Simulation summary

formula  space group  method  remark  result
C3 Si2 Ti1  P6_3mc  PBEsol  -  static refractive index n(0) averaged over directions 3.376
Cl1 S1 Sr1 Tl1  R3m  PBEsol  -  static refractive index n(0) averaged over directions 2.150
Al1 B4 P4 Sb1  I-4  PBEsol  -  static refractive index n(0) averaged over directions 3.302
Mg1 S3 Sr2  P-3m1  PBEsol  -  static refractive index n(0) averaged over directions 2.288; linear birefringence (e-ray index minus o-ray index) 0.007
Ag2 S4 Si1 Zn1  I-4  PBEsol  -  static refractive index n(0) averaged over directions 2.634
Sc5Al3N8  R-3m  PBEsol  -  static refractive index n(0) averaged over directions 3.011
Rb1 S4 Tl1 Y2  P-6m2  PBEsol  -  static refractive index n(0) averaged over directions 2.473; linear birefringence (e-ray index minus o-ray index) -0.135
Al4 As1 P3  P-4m2  PBEsol  -  static refractive index n(0) averaged over directions 2.935
Ba4 Cl5 Sb1  Immm  PBEsol  doubtful  static refractive index n(0) averaged over directions 2.054
Al3 Ga2 N5  Imm2  PBEsol  -  static refractive index n(0) averaged over directions 2.250
Li1 Se3 Ta1  R3c  PBEsol  doubtful  static refractive index n(0) averaged over directions 4.603
sodium bismuth sulfide (NaBiS2)  R3m  PBEsol  -  static refractive index n(0) averaged over directions 2.921
ScInN2  P2/m  PBEsol  -  static refractive index n(0) averaged over directions 3.067
Li2SrSe2  P-3m1  PBEsol  -  static refractive index n(0) averaged over directions 2.222; linear birefringence (e-ray index minus o-ray index) -0.005
B2 N1 P1  I-42d  PBEsol  -  static refractive index n(0) averaged over directions 2.804; linear birefringence (e-ray index minus o-ray index) -0.007
O8 Si1 Sn6  F-43m  r2SCAN+D3(BJ)-ATM  doubtful: the cells may differ in a second way, such as a distortion that only some of them made, so their differences needn't come from the stated change  static refractive index n(0) averaged over directions 2.240